First-principles data

Hf₂ZrBa₃O₉ (P4/mmm, no. 123); MACE-MPA-0 (machine-learned potential); mean atomic volume: 15.1 Å³/atom
Co₇Sc₆Mg₁₆ (Fm-3m, no. 225); PBE; magnetic moment: 0.00 μ_B/atom
NbSe2, sheet; PBEsol; N(E) within ~0.2 eV of E_F: 0.871 states/eV per atom
Ga₆Te₃Se₂S, two-dimensional crystal; PBE+D3(BJ) (remark: doubtful); ionization potential (IP): 5.41 eV